Relaxed structures from a DFT study of an O vacancy near the interface of orthorhombic HfO2(100) on amorphous Al2O3

They can include metastable forms and reference structures, such as a clean host or a free molecule. Learned potentials proposed many of the starting structures, and made any amorphous part.

A reaction's end (Al54HHf50O180, charge +1), relaxed in HSE06:
285
Lattice="11.2608 0 0 0.0512 11.2991 0 0 0 24.4026" pbc="T T T"
O 6.18 1.587 0.1
O 7.081 3.953 0.064
O 3.61 8.152 0.108
O 7.48 8.672 0.105
O 4.485 10.735 0.086
O 1.388 3.397 0.171
O 4.671 4.472 0.231
O 8.586 6.098 0.163
O 10.039 10.054 0.37
O 8.921 2.182 0.472
O 11.084 6.461 0.528
O 1.801 10.958 0.533
Hf 6.39 11.059 0.931
Hf 4.128 6.366 1.045
Hf 1.893 1.652 1.126
Hf 8.823 4.247 1.138
Hf 11.048 8.33 1.207
Hf 1.063 5.064 1.413
Hf 9.828 0.626 1.544
Hf 5.514 3.029 1.458
Hf 7.515 7.199 1.492
Hf 3.232 9.698 1.451
O 3.755 1.803 1.827
O 8.135 10.905 1.966
O 10.592 4.031 2.076
O 1.525 8.563 2.07
O 5.894 6.167 2.223
O 9.417 7.912 2.407
O 0.418 1.155 2.489
O 2.792 5.636 2.517
O 5.072 10.186 2.457
O 7.285 3.413 2.559
O 6.039 1.209 2.686
O 3.842 7.973 2.717
O 1.618 3.392 2.772
O 8.329 5.655 2.779
O 10.534 10.246 2.84
O 0.387 6.362 3.125
O 7.077 8.517 3.11
O 2.644 10.888 3.134
O 9.361 1.766 3.213
O 4.87 3.933 3.226
Hf 4.322 0.643 3.698
Hf 8.764 9.63 3.675
Hf 11.097 2.89 3.76
Hf 6.563 5.115 3.838
Hf 2.102 7.405 3.764
Hf 7.519 1.84 4.063
Hf 3.052 4.077 4.1
Hf 9.838 6.35 4.063
Hf 5.299 8.624 4.072
Hf 0.799 10.86 4.092
O 3.158 2.015 4.631
O 7.688 11.07 4.628
O 9.953 4.32 4.669
O 5.418 6.585 4.697
O 0.937 8.822 4.653
O 0.141 1.298 5.121
O 2.395 5.824 5.117
O 9.17 8.093 5.074
O 4.665 10.37 5.106
O 6.898 3.542 5.177
O 5.767 1.305 5.342
O 1.288 3.55 5.385
O 8.047 5.821 5.361
O 3.528 8.102 5.358
O 10.323 10.345 5.414
O 8.784 2.036 5.828
O 4.298 4.294 5.847
O 11.054 6.562 5.822
O 6.57 8.833 5.81
O 2.061 11.06 5.843
Hf 1.925 1.793 6.377
Hf 8.691 4.079 6.383
Hf 4.191 6.35 6.376
Hf 10.945 8.609 6.37
Hf 6.469 10.868 6.355
Hf 9.925 0.623 6.708
Hf 5.451 2.868 6.719
Hf 0.943 5.134 6.705
Hf 7.712 7.402 6.693
Hf 3.234 9.667 6.722
O 3.747 1.706 7.293
O 10.51 3.985 7.304
O 6.03 6.248 7.25
O 1.504 8.564 7.302
O 8.266 10.779 7.299
O 0.448 1.126 7.731
O 2.709 5.663 7.697
O 9.475 7.94 7.746
O 7.219 3.417 7.752
O 5.028 10.177 7.783
O 6.11 1.152 7.998
O 1.59 3.387 8.02
O 8.395 5.658 7.972
O 3.874 7.932 7.972
O 10.593 10.17 8.015
O 9.355 1.773 8.477
O 4.875 3.97 8.48
O 0.368 6.274 8.46
O 7.137 8.488 8.467
O 2.681 10.753 8.51
Hf 4.362 0.581 9.01
Hf 11.046 2.871 9.008
Hf 6.567 5.152 8.981
Hf 2.102 7.365 8.969
Hf 8.799 9.685 9.037
Hf 3.07 4.002 9.335
Hf 9.817 6.382 9.321
Hf 0.813 10.768 9.285
Hf 7.539 1.874 9.377
Hf 5.338 8.555 9.378
O 5.309 6.515 9.811
O 3.167 1.958 9.905
O 0.902 8.75 9.928
O 7.695 11.142 9.949
O 10.021 4.372 9.998
O 2.407 5.726 10.214
O 0.153 1.205 10.289
O 6.957 3.607 10.343
O 9.233 8.11 10.402
O 7.995 5.895 10.525
O 4.708 10.319 10.498
O 3.474 8.053 10.635
O 10.297 10.382 10.633
O 5.706 1.355 10.671
O 1.28 3.468 10.681
O 6.714 8.871 11.027
O 8.827 2.085 11.128
O 4.297 4.229 11.216
O 11 6.611 11.222
O 2.049 10.884 11.197
Hf 1.874 1.572 11.475
Hf 8.563 4.185 11.625
Hf 4.027 6.262 11.584
Hf 10.982 8.682 11.611
Hf 6.5 10.845 11.661
Hf 0.752 5.025 11.868
Hf 7.788 7.397 11.931
Hf 9.974 0.712 12.028
Hf 3.374 9.533 12.093
Hf 5.309 2.743 12.196
O 5.842 6.768 12.308
O 10.363 4.097 12.648
O 8.412 10.731 12.606
O 3.389 1.952 12.722
O 2.286 5.953 12.682
O 1.415 8.566 12.803
O 0.405 1.624 12.881
O 7.087 3.4 12.951
O 8.272 5.736 13.093
O 6.097 0.924 13.165
O 9.477 8.149 13.168
O 5.216 9.76 13.169
O 10.876 10.322 13.263
O 3.765 7.695 13.386
H 7.209 8.093 13.741
O 1.345 3.878 13.825
O 9.416 1.924 13.854
Al 10.931 2.951 13.919
Al 5.549 7.687 13.851
O 2.863 10.409 13.878
Al 2.07 7.138 14.038
Al 9.216 9.841 13.977
Al 2.855 2.888 14.134
O 4.392 3.758 14.093
Al 1.196 9.875 14.22
Al 7.919 2.689 14.314
O 0.269 6.366 14.461
Al 7.638 5.655 14.739
Al 10.082 7.341 14.739
Al 6.47 0.252 14.753
O 5.888 6.016 14.764
Al 4.245 9.906 14.956
O 7.923 10.446 15.132
Al 4.433 5.109 15.183
O 2.734 5.775 15.29
O 1.632 8.391 15.292
O 7.049 1.73 15.435
O 8.108 4.081 15.396
Al 0.965 4.943 15.374
O 5.324 8.473 15.432
O 10.15 9.009 15.428
O 2.273 2.175 15.531
O 10.787 3.819 15.564
O 0.816 10.954 15.641
O 8.809 6.611 15.695
O 5.143 11.24 15.752
Al 1.649 0.952 16.504
O 3.289 9.895 16.482
Al 11.074 9.925 16.64
Al 9.369 3.908 16.663
O 4.409 4.834 16.93
Al 2.279 8.599 16.942
Al 8.246 10.212 16.876
Al 6.109 8.089 16.977
Al 7.326 1.933 17.133
O 1.171 5.207 17.198
O 9.067 2.267 17.299
O 7.837 8.572 17.295
O 6.625 6.401 17.405
O 9.816 10.812 17.433
Al 4.375 10.964 17.441
Al 2.915 5.615 17.499
O 7.294 0.23 17.669
Al 8.533 6.843 17.651
O 2.816 0.66 17.805
O 0.463 1.358 17.767
O 6.442 3.187 17.799
O 3.138 7.331 17.751
O 0.818 9.143 17.842
Al 5.912 4.805 17.881
O 5.341 9.364 17.899
O 9.023 5.055 17.953
O 10.309 7.159 18.212
Al 10.06 1.129 18.283
Al 0.208 5.838 18.556
O 5.078 0.306 18.953
Al 1.666 1.088 19.148
O 3.124 5.32 19.301
Al 0.077 8.304 19.297
Al 6.899 0.096 19.393
O 1.233 6.961 19.459
O 5.85 4.892 19.645
Al 5.011 9.177 19.588
O 1.698 2.838 19.732
O 7.974 6.769 19.692
O 10.185 2.137 19.787
O 10.831 4.744 19.777
Al 3.071 7.211 19.755
O 3.237 9.161 19.828
O 8.813 0.199 19.898
O 4.999 7.442 19.852
Al 9.029 5.124 19.951
O 0.553 11.146 19.963
O 9.81 8.866 20.126
Al 3.07 3.863 20.245
O 6.817 1.608 20.32
O 4.459 2.814 20.324
O 8.095 3.698 20.3
Al 6.301 6.41 20.317
O 6.426 9.989 20.322
Al 4.46 1.063 20.405
Al 0.117 3.214 20.408
O 2.782 0.538 20.471
Al 6.267 3.354 20.483
Al 8.59 1.986 20.613
Al 10.242 10.548 20.641
Al 2.072 10.203 20.724
O 0.839 8.906 20.96
Al 8.88 7.673 21.129
O 9.286 5.978 21.563
O 3.036 7.152 21.788
O 5.001 0.303 21.938
O 2.531 4.285 21.93
O 7.718 8.69 22.02
O 0.235 2.771 22.116
O 6.403 6.225 22.057
Al 6.317 10.264 22.077
O 6.224 3.492 22.285
O 8.72 2.052 22.381
O 0.471 6.334 22.436
Al 0.281 8.089 22.398
O 2.774 10.077 22.405
O 10.258 10.548 22.389
O 5.282 8.869 22.52
Al 2.131 5.888 22.633
Al 3.585 8.532 22.784
Al 1.804 2.984 22.911
O 9.832 7.972 22.892
Al 3.649 0.153 23.083
Al 6.562 7.752 23.085
Al 10.022 5.994 23.288
O 2.732 1.602 23.4
Al 7.293 2.473 23.403
Al 10.157 2.477 23.396
Al 6.03 4.959 23.39
Al 8.811 9.559 23.386
O 7.405 10.845 23.376
O 9.999 4.221 23.777
O 0.816 8.917 23.821
Al 0.258 10.658 23.794
O 11.106 1.114 24.223
O 5.888 6.663 24.307
O 2.417 5.822 24.36

A reaction's end (Al54HHf50O180, charge +1), relaxed in HSE06:
285
Lattice="11.2608 0 0 0.0512 11.2991 0 0 0 24.4026" pbc="T T T"
O 7.092 3.952 0.041
O 6.189 1.587 0.095
O 3.61 8.152 0.105
O 7.466 8.694 0.122
O 4.495 10.735 0.089
O 1.386 3.404 0.167
O 4.681 4.476 0.236
O 8.589 6.106 0.16
O 10.043 10.057 0.366
O 8.962 2.189 0.497
O 11.091 6.468 0.529
O 1.821 10.96 0.524
Hf 6.407 11.053 0.929
Hf 4.134 6.368 1.047
Hf 1.905 1.659 1.119
Hf 8.832 4.244 1.132
Hf 11.059 8.339 1.208
Hf 1.068 5.069 1.41
Hf 9.844 0.626 1.541
Hf 5.525 3.026 1.455
Hf 7.524 7.2 1.495
Hf 3.247 9.695 1.452
O 3.768 1.804 1.824
O 8.151 10.907 1.971
O 10.6 4.039 2.082
O 1.541 8.557 2.067
O 5.907 6.165 2.227
O 9.43 7.907 2.405
O 0.434 1.149 2.482
O 7.299 3.407 2.549
O 2.804 5.63 2.512
O 5.091 10.177 2.453
O 6.052 1.206 2.685
O 3.861 7.966 2.714
O 1.632 3.387 2.768
O 8.343 5.651 2.779
O 10.559 10.229 2.828
O 0.405 6.358 3.127
O 7.098 8.513 3.115
O 2.663 10.883 3.131
O 9.381 1.757 3.221
O 4.887 3.929 3.225
Hf 4.343 0.631 3.696
Hf 8.789 9.623 3.675
Hf 11.114 2.884 3.757
Hf 6.583 5.104 3.837
Hf 2.121 7.395 3.762
Hf 7.537 1.829 4.061
Hf 3.071 4.065 4.097
Hf 9.856 6.336 4.062
Hf 5.321 8.611 4.072
Hf 0.817 10.853 4.082
O 3.181 2.005 4.63
O 0.962 8.817 4.65
O 7.708 11.061 4.629
O 9.978 4.311 4.674
O 5.445 6.574 4.702
O 0.165 1.288 5.113
O 2.42 5.809 5.111
O 9.195 8.079 5.073
O 4.687 10.357 5.1
O 6.92 3.529 5.173
O 5.789 1.291 5.349
O 1.312 3.535 5.386
O 8.068 5.807 5.364
O 3.552 8.085 5.352
O 10.336 10.335 5.397
O 8.806 2.025 5.828
O 4.327 4.277 5.846
O 11.079 6.549 5.821
O 6.596 8.821 5.81
O 2.084 11.05 5.835
Hf 1.954 1.781 6.374
Hf 8.711 4.065 6.389
Hf 4.214 6.328 6.372
Hf 10.971 8.598 6.36
Hf 6.496 10.854 6.356
Hf 9.952 0.614 6.695
Hf 5.481 2.853 6.728
Hf 0.961 5.116 6.703
Hf 7.742 7.388 6.694
Hf 3.251 9.654 6.706
O 3.77 1.7 7.307
O 10.532 3.964 7.312
O 6.052 6.248 7.267
O 1.532 8.537 7.287
O 8.296 10.777 7.302
O 0.472 1.114 7.716
O 2.729 5.641 7.689
O 9.511 7.923 7.748
O 7.246 3.396 7.751
O 5.046 10.156 7.765
O 6.131 1.127 8.013
O 1.615 3.365 8.027
O 8.422 5.642 7.972
O 3.892 7.908 7.96
O 10.64 10.155 7.985
O 9.383 1.737 8.486
O 4.902 3.961 8.486
O 0.401 6.249 8.46
O 7.178 8.486 8.457
O 2.71 10.745 8.493
Hf 4.383 0.559 9.021
Hf 11.076 2.835 9.017
Hf 6.601 5.134 8.991
Hf 2.121 7.349 8.959
Hf 8.86 9.677 9.021
Hf 3.097 3.97 9.332
Hf 9.854 6.351 9.325
Hf 5.366 8.53 9.312
Hf 0.844 10.77 9.271
Hf 7.579 1.811 9.403
O 5.351 6.496 9.837
O 3.209 1.948 9.938
O 0.954 8.757 9.91
O 10.06 4.331 10.02
O 7.69 11.065 9.974
O 2.463 5.711 10.209
O 0.22 1.187 10.274
O 6.993 3.563 10.327
O 9.292 8.104 10.398
O 8.045 5.858 10.53
O 4.759 10.267 10.473
O 3.513 8.015 10.63
O 10.289 10.388 10.593
O 5.731 1.311 10.693
O 1.312 3.459 10.698
O 6.71 8.75 11.027
O 8.849 2.001 11.158
O 4.345 4.223 11.232
O 11.037 6.581 11.195
O 2.131 10.877 11.176
Hf 1.874 1.552 11.498
Hf 8.574 4.11 11.615
Hf 3.972 6.214 11.594
H 5.938 7.703 11.648
Hf 11.059 8.722 11.618
Hf 6.503 10.783 11.681
Hf 0.717 4.985 11.887
Hf 8.044 7.377 11.969
Hf 3.379 9.488 12.081
Hf 9.971 0.584 12.168
Hf 5.306 2.698 12.199
O 5.909 6.897 12.275
O 10.348 4.072 12.684
O 2.281 5.894 12.687
O 8.392 10.594 12.683
O 3.391 1.959 12.751
O 1.529 8.488 12.756
O 0.394 1.624 12.9
O 7.086 3.35 12.946
O 8.266 5.694 13.079
O 9.662 8.04 13.123
O 5.229 9.683 13.147
O 11.117 10.303 13.051
O 6.053 0.874 13.175
O 3.835 7.6 13.387
O 9.398 1.9 13.912
O 1.337 3.861 13.864
Al 5.673 7.823 13.884
O 2.89 10.381 13.875
Al 10.923 2.928 13.953
Al 2.098 7.117 14.026
O 4.392 3.789 14.104
Al 8.486 9.387 14.062
Al 2.865 2.898 14.164
Al 1.209 9.887 14.173
Al 7.911 2.706 14.346
O 0.302 6.34 14.461
Al 7.666 5.713 14.744
O 5.915 6.073 14.703
Al 6.337 0.34 14.819
Al 10.162 7.355 14.764
Al 4.186 9.907 15.022
Al 4.455 5.171 15.158
O 7.669 10.472 15.242
O 2.737 5.791 15.309
O 1.573 8.396 15.256
O 8.084 4.116 15.402
Al 0.958 4.929 15.388
O 9.967 9.043 15.369
O 6.96 1.808 15.464
O 2.279 2.15 15.544
O 5.286 8.507 15.472
O 10.771 3.818 15.587
O 0.774 10.955 15.598
O 8.886 6.592 15.717
O 4.953 0.008 15.782
Al 1.61 0.937 16.501
O 3.216 9.895 16.521
Al 10.953 9.955 16.547
Al 9.346 3.942 16.669
O 4.428 4.889 16.909
Al 2.179 8.606 16.929
Al 8.156 10.258 16.931
Al 6.092 8.114 17.005
Al 7.281 1.981 17.164
O 1.16 5.221 17.201
O 9.023 2.301 17.3
O 7.82 8.589 17.322
O 6.622 6.422 17.385
O 9.746 10.861 17.402
Al 2.91 5.645 17.461
Al 4.304 10.977 17.481
O 7.227 0.289 17.712
Al 8.523 6.856 17.659
O 3.087 7.364 17.734
O 2.762 0.666 17.827
O 0.421 1.371 17.751
O 0.695 9.156 17.773
O 6.393 3.203 17.882
Al 5.902 4.84 17.892
O 5.322 9.402 17.901
O 8.967 5.061 17.973
O 10.283 7.145 18.231
Al 10.022 1.156 18.271
Al 0.213 5.851 18.572
O 5.014 0.284 19.008
Al 1.615 1.108 19.151
O 3.098 5.346 19.275
Al 11.292 8.332 19.276
Al 6.857 0.125 19.431
O 1.213 7.007 19.451
Al 4.982 9.23 19.593
O 1.665 2.864 19.716
O 5.816 4.937 19.653
O 7.946 6.792 19.7
Al 3.048 7.243 19.733
O 10.157 2.156 19.782
O 10.812 4.761 19.777
O 4.975 7.484 19.835
O 3.204 9.195 19.816
O 8.78 0.22 19.908
Al 9.004 5.142 19.948
O 0.515 11.156 19.948
O 9.774 8.887 20.118
Al 3.041 3.889 20.223
O 6.786 1.63 20.349
O 4.426 2.834 20.307
O 8.069 3.716 20.303
Al 6.272 6.451 20.327
O 6.419 9.997 20.337
Al 4.403 1.087 20.436
Al 0.091 3.23 20.409
O 2.723 0.574 20.498
Al 6.236 3.379 20.454
Al 8.566 2.006 20.619
Al 10.211 10.564 20.64
Al 2.039 10.224 20.727
O 0.806 8.93 20.953
Al 8.862 7.685 21.13
O 9.271 5.99 21.562
O 3.018 7.168 21.778
O 4.974 0.313 21.948
O 2.512 4.297 21.916
O 7.707 8.697 22.033
O 0.222 2.772 22.112
O 6.378 6.249 22.062
Al 6.298 10.277 22.087
O 6.185 3.516 22.267
O 8.701 2.07 22.389
O 0.463 6.341 22.431
Al 0.272 8.095 22.39
O 2.758 10.084 22.403
O 10.242 10.56 22.388
O 5.266 8.879 22.523
Al 2.124 5.898 22.629
Al 3.569 8.538 22.783
Al 1.793 2.991 22.904
O 9.825 7.981 22.888
Al 3.629 0.151 23.103
Al 6.55 7.769 23.097
Al 10.018 6.001 23.284
O 2.732 1.617 23.401
Al 7.245 2.489 23.36
Al 10.15 2.48 23.404
Al 6.025 4.973 23.388
Al 8.808 9.568 23.384
O 7.401 10.855 23.372
O 10.004 4.229 23.773
O 0.815 8.921 23.813
Al 0.259 10.661 23.785
O 11.119 1.112 24.212
O 5.895 6.67 24.318
O 2.424 5.825 24.353
